formula & method & remark & closest Ir separation at the diffusion saddle point (lowest-barrier hop) [angstrom] & z$_{TS}$ − z$_{top}$(clean) for the lowest-barrier hop [angstrom] & Bader partial charge at the lowest-barrier hop's transition state [e] & absolute Hirshfeld spin moment of the adatom at the saddle point of the easiest hop [Bohr magnetons] \\
\hline
single adsorbed silver atom on (111)-oriented iridium strained 3% in biaxial tension & r²SCAN+rVV10 & the program warned about an electronic state & 2.65 & 2.20 & 0.24 & 0.00 \\